First-principles data

With r²SCAN, we obtain for AcAlTeO6 [P-31c] a field gradient Vzz (Al) of 0.23 ×10²¹ V/m², a field gradient's asymmetry (Al) of 0.00, a quadrupole coupling size (Al) of 0.801 MHz, a highest NQR line (Al) of 0.240 MHz, a field gradient Vzz (Ac) of -32.2 ×10²¹ V/m² and a field gradient's asymmetry (Ac) of 0.00.

With r²SCAN, we obtain for Fe3ZnSb8 [P2/m] a field gradient Vzz (Zn) of 3.24 ×10²¹ V/m², a field gradient's asymmetry (Zn) of 0.34, a quadrupole coupling size (Zn) of 9.57 MHz and a highest NQR line (Zn) of 2.81 MHz.

Calculations on C15H17ClO [P21] with r2SCAN+rVV10 yield a field gradient Vzz (O) of -17.4 ×10²¹ V/m², a field gradient's asymmetry (O) of 0.18, a quadrupole coupling size (O) of 10.8 MHz, a highest NQR line (O) of 3.21 MHz, a field gradient Vzz (Cl) of 34.2 ×10²¹ V/m² and a field gradient's asymmetry (Cl) of 0.12.

Calculations on Lu(CH3ON)2(HCO2)3 [C2] with r²SCAN yield a field gradient Vzz (N) of -5.30 ×10²¹ V/m², a field gradient's asymmetry (N) of 0.26, a quadrupole coupling size (N) of 2.62 MHz, a highest NQR line (N) of 2.13 MHz, a field gradient Vzz (Lu) of 4.41 ×10²¹ V/m² and a field gradient's asymmetry (Lu) of 0.90.

With r²SCAN, we obtain for Y3Fe6Al2 [Im-3m] a field gradient Vzz (Y) of 6.31 ×10²¹ V/m², a field gradient's asymmetry (Y) of 0.00, a field gradient Vzz (Fe) of -4.81 ×10²¹ V/m², a field gradient's asymmetry (Fe) of 0.07, a field gradient Vzz (Al) of 1.33 ×10²¹ V/m² and a field gradient's asymmetry (Al) of 0.00.

Calculations on SrAgGa2 [Cmcm] with r²SCAN yield a field gradient Vzz (Ga) of -4.46 ×10²¹ V/m², a field gradient's asymmetry (Ga) of 0.42, a quadrupole coupling size (Ga) of 18.5 MHz and a highest NQR line (Ga) of 9.49 MHz.

With r2SCAN+U, we obtain for cubic Sr2NiIrO6 a field gradient Vzz (Sr) of 0.188 ×10²¹ V/m², a field gradient's asymmetry (Sr) of 0.00, a quadrupole coupling size (Sr) of 1.38 MHz, a highest NQR line (Sr) of 0.231 MHz, a field gradient Vzz (Ni) of -0.145 ×10²¹ V/m² and a field gradient's asymmetry (Ni) of 0.00.

With r²SCAN, we obtain for SrIr2GeAs [I4mm] a field gradient Vzz (Sr) of -3.45 ×10²¹ V/m², a field gradient's asymmetry (Sr) of 0.00, a quadrupole coupling size (Sr) of 25.5 MHz, a highest NQR line (Sr) of 4.25 MHz, a field gradient Vzz (Ge) of 1.40 ×10²¹ V/m² and a field gradient's asymmetry (Ge) of 0.00.